First-principles data

Crystal	Space group	Case	Method	Remark	Result
bare Cu(110)	-	ordered monolayer of the amine C18H39N (R-NH2 → RNH2*, R = octadecyl), 3.72 molecules per nm², 1 per cell	BEEF-vdW on rev-vdW-DF2 geometries	not checked against measurements; a thicker slab binds a little more weakly	average reaction energy per adsorbate (uncoated surface and gas as reference, negative = favourable) -1.68 eV
alpha-BeO	-	Mo diffusing interstitially, path: the lowest for long-range travel within one plane, charge +2	HSE06	the supercell may bias an open shell's anisotropy; not checked against measurements	lowest principal value of the elastic dipole difference, saddle point minus orientation-averaged ground state (positive = expansive) -8.0 eV; second-largest eigenvalue of the migration dipole tensor P_sad − ⟨P_gs⟩, ground state averaged over its orientations, positive sign for dilation -3.6 eV; max. principal value of the migration dipole tensor, transition state minus orientational average of the ground state (> 0 for expansion) 7.6 eV
gas-phase formation of Hf(CH₃CH₂O)Cl₃ and HCl from HfCl₄ and CH₃CH₂OH by protonolysis	-	-	PBE0-D3(BJ)//ωB97X-D3(BJ)	the same calculation in ωB97M-V missed its lab check on activation energies; the saddle lies below the separated products	298 K activation enthalpy for the singlet channel measured from the separated-reactant asymptote -8.0 kJ mol⁻¹
amorphous Ga-Zn oxide (Ga:Zn = 1:5)	-	O atom (neighbours Zn at 1.87 Å (which has 4 O), Ga at 1.87 Å (3 O), Zn at 1.91 Å (4 O); 2.42 Å from the defect) at an O vacancy (charge 0; the missing O was bonded to 1 Ga and 3 Zn; nearest metals Ga at 1.5 Å, Zn at 1.6 Å, Zn at 2.7 Å, Zn at 2.8 Å and Zn at 3.1 Å), 1 eV broadening, energy scale calibrated to ZnO's measured peak	LAK with a full core hole on r2SCAN geometries	not checked against measurements; a learned potential made the glass	σ_peak (O K-edge absorption, 1st of 2 peaks) 0.94 Mb; absolute height of the 2nd of 2 peaks in the oxygen K-edge absorption spectrum 0.55 Mb
fluorinated m-ZrO₂(-111), F areal density 18.0 × 10¹⁴ cm⁻²	-	ligand transfer F* + HCOOH → HCOO* + HF, which hands HCOO to a top Zr atom (originally bonded to 5 F and 3 O), 1.33 nm^2 surface supercell	HSE06-D3(BJ)//r2SCAN+rVV10	not checked against measurements; the starting site has a lower form; the surface is metastable, as it has a lower form	adsorption energy of the reactant in the initial state, negative when bound -1.23 eV; energy of the adsorbed products relative to the separated reactants, before desorption -0.31 eV; reaction energy from the separated reactants to the separated products, in the surface's lowest form found -0.33 eV
the reaction CH3CH(CH2)N* → CH3CH(CH)N* + H* on Co/Si-terminated CoSi2(110)	-	-	rev-vdW-DF2	-	stretched C-H bond length in the TS geometry (bond breaking) 1.79 Å; magnitude of the TS imaginary frequency with the slab atoms held fixed 649 cm^-1; net Bader charge of the adsorbate at the transition state -2.21 e; ZPE(TS) − ZPE(reactant state) -0.12 eV
InSb (F-43m) with Cd on 6.25% of the In sites (9.0×10²⁰ cm⁻³)	-	periodic array of neutral dopants, at the undoped r2SCAN+rVV10 lattice, no spin-orbit coupling	r2SCAN	not checked against measurements	E_F depth below E_V (undoped host in the RBA, same hole density p) 0.307 eV; rigid-band density of states at the Fermi level of the undoped host at the same hole concentration 4.8e+21 per eV per cm³
beta-Ga2O3	C2/m	Li on Ga's site next to a vacancy of O, charge +1, spin 1/2, on the Ga site with 4 O at a mean 1.84 Å and the O site with 3 Ga at a mean 1.91 Å, about C1 symmetry, nucleus: Li with 3 O at 1.76 to 1.87 Å, part of the defect, 1.87 Å from the atom with the most spin	HSE06	-	⁷Li principal hyperfine coupling constant of smallest magnitude 2.47 MHz; ⁷Li principal hyperfine coupling constant of intermediate magnitude -6.68 MHz; largest-magnitude principal value of the ⁷Li hyperfine tensor -7.63 MHz
alpha-Al₂O₃	-	nearest-neighbor Hf(Al)–Hᵢ pair, charge +1, spin 1/2, about C1 symmetry, nucleus: O with 3 Al at 1.86 to 1.99 Å, 1 Hf at 2.00 Å and 1 H at 2.10 Å, 2.1 Å from the atom with the most spin, mean of 2 alike	r2SCAN on HSE06 geometries	this charge is never the stable one; the sign means little, as η is near 1	C_Q(¹⁷O) 2.26 MHz
rhenium diffusion in the Rh lattice	-	-	RPBE	the same calculation in r2SCAN missed its lab check	energy of substitutional Re above the most favourable Re configuration there 0.00 eV
antiparallel bilayer of Bi2Te3 in AbCaB BaCbA stacking	-	site order: bottom to top, uppercase = anion	LDA	not checked against measurements	energy relative to AbCaB CbAcB stacking 171.00 meV per unit cell; van der Waals gap (distance between facing atomic planes) 3.755 Å
ZrSi2	Cmcm	randomly placed interstitial N atoms, 5.9 per 100 lattice sites	PBEsol	the interstitials may not be on their most stable site	smallest nearest-neighbour separation between nitrogen atoms 3.64 Å; minimum N–Zr nearest-neighbor distance 2.12 Å; minimum N–Si nearest-neighbor distance 1.74 Å; smallest nearest-neighbour separation between zirconium atoms 3.38 Å; minimum Zr–Si nearest-neighbor distance 2.60 Å; smallest nearest-neighbour separation between silicon atoms 2.36 Å
Hf(N(CH3)2)2(NH2)Cp adsorbed on Hf/N-terminated HfN(100)	-	-	rev-vdW-DF2	-	sum of net atomic Bader charges over the adsorbate -0.83 e; ΔΦ (after minus before adsorption) at one adsorbate per 1.54 nm² -0.07 eV; harmonic ν_max of the adsorbate 3427 cm^-1
Pt(111) (clean surface)	-	ordered monolayer of the alkyne C12H5F17 (R-C≡CH → RCC* + ½ H2, R = 1H,1H,2H,2H-perfluorodecyl), 3 molecules/nm², 1 per cell	BEEF-vdW on rev-vdW-DF2 geometries	this kind of calculation missed its lab check; such changes were mostly too negative	change in work function after coating (Δφ) -0.35 eV
amorphous In-Ga oxide (In:Ga = 1:1)	-	Ga atom (neighbours O at 1.81, 1.82 and 1.87 Å; H at 1.67 Å; nearest metal Ga at 3.01 Å; 1.67 Å from the defect) at interstitial H (charge -1; as H on metal; nearest metals Ga at 1.7 Å, In at 1.8 Å, Ga at 2.7 Å, In at 3.1 Å and Ga at 3.3 Å)	HSE06 on r2SCAN geometries	such values missed their lab check; a learned potential made the glass; usually not the lowest form at this charge; includes a lasting rearrangement of the glass	⁷¹Ga QCC (C_Q) 30.7 MHz; quadrupolar asymmetry 0.79
wurtzite AlN	P63mc	Re on Al's site, net spin 1 μB at charge -1 and 0 μB at charge -2, in a metastable form at charge -1	HISS	a lower electronic state was found; such values missed their lab check	vertical optical emission energy, conduction band to defect, charge -1 before capture 0.41 eV; optical ionization energy (vertical) for electron detrapping from charge -2 2.33 eV; classical (Franck-Condon) emission energy for radiative hole capture at charge -2 4.28 eV; vertical photoionization energy for hole emission from charge state -1 6.20 eV
wurtzite ZnO co-doped with Li (16.7% of cation sites) and Ga (16.7% of cation sites)	-	0 GPa, one Zn₃₂Li₈Ga₈O₄₈ quasirandom supercell, spatially uniform +P to −P switching through P6_3/mmc	HSE06 on r2SCAN+rVV10 geometries	-	computed band gap E_g (at the transition state) 2.20 eV
fluorinated ZnO(10-10) (wurtzite) with F at 11.9 per nm²	-	C atom (bonded to 2 H, C and S) of intact adsorbed EtSH, surface coverage 0.75 nm⁻²	PBEsol ΔSCF on r2SCAN+rVV10 geometries	not checked against measurements; the surface is metastable, as it has a lower form; a bond of the surface opens	carbon 1s core-level binding energy shift relative to C with 2 H, C and S neighbours in gaseous EtSH 0.63 eV
diamond-cubic Ge	Fd-3m, No. 227	nearest-neighbor As(Ge)–Bi(Ge) pair, N↑ − N↓ equivalent to 1 μB at q = +1 and 0 μB at q = 0	DD-r2SCAN	one charge is never the lowest (negative U); it has rearranged away from the named sites	(+/0) charge transition level above the VBM 0.19 eV; (+/0) charge transition level below the CBM 0.52 eV
Ru2Al3	I4/mmm	Mg migration by the vacancy mechanism, on Ru's site, paired with a vacancy of Ru	optB86b-vdW on r2SCAN geometries	the same calculation in r2SCAN missed its lab check; an upper bound	extrinsic diffusion activation energy (fixed vacancy concentration) 2.71 eV
Nb₂O₅ (amorphous)	-	reaction Nb-O + HF → Nb-F + H-O of one molecule with one Nb-O bond, local geometry of one site selected for a low transition state: Nb–O 1.79 Å, Nb–O–Nb 144°, 6 O nearest neighbours at the attacked Nb, 2 Nb at the leaving O	r2SCAN+rVV10	this method missed its lab check on reaction energies; a learned potential made the glass; other bonds change too; the search is unsure in glasses with a metal; the molecule falls apart with no barrier; the attacked bond doesn't fully break	E(product) − E(empty glass) − E(free molecule) -1.00 eV
polar o-phase (Pca21) Hf₀.₅Zr₀.₅O₂ (011) film with 8 layers of metal ions and vacuum on both sides	-	bare slab strained biaxially to -1.5%, with c as the polar axis and Hf planes alternating with Zr planes	r2SCAN+rVV10	not checked against measurements; it may have no barrier to the lower form; only metastable	average Bader charge per cation in cation layer 1 from the P+ surface 2.57 e; average Bader charge per cation in cation layer 2 from the P+ surface 2.65 e; average Bader charge per cation in cation layer 3 from the P+ surface 2.66 e; average Bader charge per cation in cation layer 4 from the P+ surface 2.66 e; average Bader charge per cation in cation layer 5 from the P+ surface 2.65 e; average Bader charge per cation in cation layer 6 from the P+ surface 2.66 e
otherwise H-covered Si(110)	-	band of the Si-H stretch of SiH bonded to Ge and two Si (one mode per cell) beside the reacting site before the step SiH2Cl2(g) → SiH2Cl* + Cl* (at two bonded surface atoms (bare Ge and bare Ge)), 1.3 nm² cell	rev-vdW-DF2	-	wave number (harmonic) 2048 cm^-1
C diffusion along the symmetric tilt grain boundary of hcp Ru with boundary plane (10-11) and tilt axis [1-210]	-	-	r2SCAN	this method missed its lab check	barrier to interstitial diffusion of C along [1-210] 1.01 eV; barrier to interstitial diffusion of C along [10-1-2] 1.87 eV